First-principles data

Task: estimate the mTASK result for a neutral antimony vacancy (VSb) (3-fold site) in a sheet of ScBiSb$_2$Se$_6$ (20-atom supercell) (remark: doubtful).
Answer: work function Φ 5.85 eV

Task: estimate the AM05 result for HfZr$_3$Sb$_2$P$_2$(11$\bar{2}$0) (P3m1) (film 3.8 angstroms in thickness).
Answer: work function Φ 4.37 eV